Relaxed structures from a DFT study of Mo on In's site next to Si on In's site in In2O3 (Ia-3); on the In site with 6 O at a mean 2.19 Å and the In site with 6 O at a mean 2.19 Å

They can include metastable forms, forms that only their symmetry keeps from distorting, and reference structures, such as a clean host or a free molecule. Many lattices were held, and may come from another functional. Learned potentials proposed many of the starting structures, and made any amorphous part.

A supercell with the defect (62 In, 1 Mo, 96 O and 1 Si atoms, charge +2, net moment 2 μB), relaxed in HSE06:
160
Lattice="0 -10.157 -10.157 0 -10.157 10.157 -10.157 0 10.157" pbc="T T T"
In -2.195 -10.167 -7.649
O -0.977 -11.586 -6.44
O -1.427 -8.819 -6.088
In -2.528 -12.374 -5.085
In 0.001 -10.165 -5.093
O -1.409 -13.96 -4.082
O -3.694 -8.818 -4.108
O -0.963 -6.489 -3.75
O -4.105 -11.582 -3.746
O -1.349 -11.15 -3.671
In -2.211 -15.222 -2.494
In -2.889 -10.159 -2.543
In -2.198 -5.08 -2.536
In -5.068 -12.713 -2.215
O -6.472 -11.127 -1.522
O -3.754 -14.233 -1.417
O -1.358 -9.187 -1.421
O -0.953 -13.777 -1.322
O -4.139 -8.72 -1.344
O -0.975 -3.664 -1.33
O -3.693 -11.483 -0.974
O -1.415 -6.425 -0.975
O -1.6 -16.391 -0.869
In -0.094 -15.267 0.026
In -5.085 -15.227 0.01
In -2.552 -13.021 0.013
In -7.624 -12.37 0.013
In -10.098 -10.122 -0.021
In -5.074 -10.144 0.009
In 0 -10.149 0.004
In -2.539 -7.956 0.003
In -0.003 -5.092 0.011
In -2.54 -2.881 -0.002
O -1.389 -1.312 0.909
O -3.701 -16.569 1.016
O -1.424 -11.486 0.98
O -6.488 -8.811 0.983
O -3.669 -6.41 0.955
O -0.952 -18.886 1.259
O -4.118 -13.801 1.342
O -6.053 -11.573 1.304
O -4.107 -3.652 1.332
O -8.809 -11.134 1.42
O -3.728 -9.175 1.42
O -0.965 -8.731 1.365
O -6.443 -6.063 1.385
O -1.346 -4.106 1.438
O -1.361 -14.235 1.46
In -0.007 -12.69 2.199
In -5.086 -7.609 2.189
In -2.897 -15.231 2.548
In -7.275 -10.154 2.535
In -2.196 -10.154 2.544
In -2.882 -5.08 2.542
In -5.083 -12.693 2.872
In -10.154 -7.619 2.861
In 0 -7.617 2.905
In -5.076 -2.545 2.876
O -1.333 -16.212 3.637
O -8.823 -9.18 3.642
O -6.414 -4.109 3.642
O -3.735 -0.981 3.641
O -6.421 -14.269 3.656
O -3.735 -11.127 3.65
O -6.057 -8.731 3.738
O -4.104 -6.501 3.723
O -1.347 -6.053 3.745
O -4.107 -16.667 3.756
O -9.184 -13.823 3.759
O -0.96 -11.568 3.774
O -3.659 -13.891 4.108
O -6.503 -11.501 4.088
O -1.41 -8.812 4.138
O -8.731 -6.409 4.062
O -3.648 -3.74 4.108
In -2.536 -17.439 5.072
In -10.136 -15.246 5.107
In -5.062 -15.233 5.073
In 0 -15.222 5.057
In -7.611 -13.042 5.075
In -2.547 -12.355 5.073
In -5.092 -10.161 5.068
In -0.021 -10.142 5.115
In -7.619 -7.953 5.072
In -2.556 -7.29 5.079
In -5.072 -5.083 5.065
In -7.602 -2.876 5.08
In -5.069 -0.019 5.066
O -6.474 -16.611 6.038
O -3.669 -8.818 6.035
O -6.487 -6.418 6.048
O -1.412 -13.873 6.054
O -8.738 -11.522 6.052
O -6.057 -13.83 6.412
O -4.098 -11.575 6.409
O -9.185 -8.744 6.411
O -6.044 -3.667 6.41
O -6.519 -19.39 6.543
O -3.734 -16.213 6.516
O -6.411 -9.179 6.512
O -3.677 -6.057 6.483
O -8.806 -4.046 6.486
O -8.822 -14.309 6.558
O -1.321 -11.101 6.556
O -0.858 -6.709 6.584
In -5.081 -17.771 7.278
In -10.153 -12.687 7.294
In -0.01 -12.707 7.302
In -5.06 -7.614 7.276
In -7.286 -15.278 7.571
In -7.951 -10.152 7.622
In -2.868 -10.128 7.576
In -7.27 -5.077 7.615
Si -10.139 -17.808 7.664
In -5.08 -12.696 7.946
In -10.154 -7.617 7.954
O -9.103 -16.745 8.46
O -0.96 -8.754 8.489
O -3.758 -14.258 8.733
O -6.39 -11.128 8.74
O -8.804 -6.039 8.733
O -6.175 -16.655 8.792
O -9.168 -11.556 8.819
O -3.956 -8.73 8.799
O -6.024 -6.511 8.813
O -9.159 -1.395 8.775
O -8.421 -19.283 9.179
O -6.552 -13.923 9.155
O -3.605 -11.47 9.156
O -8.74 -8.803 9.187
O -6.506 -3.724 9.177
In -7.65 -17.512 10.111
In -5.109 -15.225 10.157
In -7.622 -12.358 10.153
In -5.04 -10.161 10.161
In -2.507 -7.865 10.157
In -7.615 -7.274 10.16
O -8.767 -13.933 11.084
O -6.483 -8.822 11.128
O -8.746 -3.74 11.135
O -9.179 -16.691 11.403
O -6.048 -11.583 11.496
O -9.194 -6.503 11.524
O -8.814 -11.133 11.594
O -3.708 -9.169 11.556
O -6.441 -6.053 11.576
In -5.08 -7.621 12.36
In -10.153 -2.541 12.351
In -7.951 -15.229 12.663
In -7.274 -10.163 12.699
In -7.964 -5.08 12.704
O -9.166 -13.787 13.891
O -8.809 -9.191 13.906
O -6.051 -8.751 13.908
O -6.515 -11.502 14.277
O -8.743 -6.434 14.301
In -7.604 -7.963 15.241
O -8.669 -11.336 16.325
O -9.231 -8.654 16.79
Mo -7.91 -10.187 17.822
